{"formula": "orthorhombic AsFr2Sb2", "sg": "Fmmm, #69", "xc": "PBEsol", "alloy formation enthalpy from the Fmmm parent compounds Fr2Sb3 and Fr2As3 [meV per atom]": 16.99}